Calculated properties

β-TiIr (Pm-3m, #221), at 4 GPa by AM05 -> density of states within about 0.2 eV of the Fermi level 1.678 states/eV per atom
TaNb4TiC3 (Cm) by hybrid DFT (HSE06) -> density of states within about 0.2 eV of the Fermi level 0.249 states/eV per atom
Ag8Li (P-3m1), -2.25% uniaxial strain along [0001] by DFT (r2SCAN) -> density of states within about 0.2 eV of the Fermi level 0.263 states/eV per atom, uniaxial stress, positive in tension -2.792 GPa
cubic PuRu2 (Fd-3m, #227) by DFT (r2SCAN) (remark: doubtful) -> density of states within about 0.2 eV of the Fermi level 1.485 states/eV per atom, spin polarisation near the Fermi level 65.47 %, largest spin moment on one atom 5.040 μB
orthorhombic TaRu (Cmcm, #63) by OFR2 -> density of states within about 0.2 eV of the Fermi level 0.644 states/eV per atom, mean Fermi velocity 4.086 10⁵ m/s
monoclinic Y2NiCd (P21/m, #11), constrained to the Y2NiZn lattice by DFT (r2SCAN) -> density of states within about 0.2 eV of the Fermi level 0.791 states/eV per atom
Fe3Co2Mn (P-3m1) by WC -> density of states within about 0.2 eV of the Fermi level 0.987 states/eV per atom, spin polarisation near the Fermi level 29.59 %, largest spin moment on one atom 2.642 μB
tetragonal Zr2Si (dizirconium silicide) (I4/mcm, #140), uniaxially strained by -1.2% along [110] by v2-sregTM -> density of states within about 0.2 eV of the Fermi level 0.529 states/eV per atom
Sc3RuCo2Ga3 (P-62m) by DFT (r2SCAN) -> density of states within about 0.2 eV of the Fermi level 0.783 states/eV per atom, spin polarisation near the Fermi level -29.58 %
orthorhombic WNbTe4 (Cmm2, #35) by r²SCAN+rVV10 -> density of states within about 0.2 eV of the Fermi level 0.497 states/eV per atom
MgZrZn (P4/nmm), +3% shear strain between [100] and [001] by r²SCAN+D3(BJ)-ATM -> density of states within about 0.2 eV of the Fermi level 0.512 states/eV per atom, energy relative to the unstrained cell 3.540 meV/atom, shear stress 1.946 GPa
cubic Zr3Mo5 (Im-3m, #229) by r²SCAN+rVV10 -> density of states within about 0.2 eV of the Fermi level 1.234 states/eV per atom